Calculated properties

| crystal | symmetry | system | theory | remark | result |
|---|---|---|---|---|---|
| WMoZr₂Pt₂S₁₂ | C2, monoclinic | - | HSE06 hybrid DFT | - | magnetization M 0.1 μB per atom |
| Pd₄W₃V₅ | Imm2, orthorhombic | - | AM05 | doubtful: it includes the strain energy of another functional's geometry | relative energy vs. the I4mm ordering with 50% heteroatomic pairs -79.10 meV atom⁻¹ |
| CoRu₃Ta₄ | I4/mmm, tetragonal | - | SevenNet-0 (machine-learned potential) | - | Voigt–Reuss–Hill shear modulus 19.44 GPa; Young's modulus (Voigt–Reuss–Hill average) 56.25 GPa; elastic tensor component C11 233.5 GPa; elastic tensor component C12 122.2 GPa; elastic tensor component C13 170.2 GPa; elastic tensor component C33 185.7 GPa |
| C4Cl3CoO4Si | R3 | at 3 GPa | HSE06+D3 | - | calculated direct band gap 5.313 eV |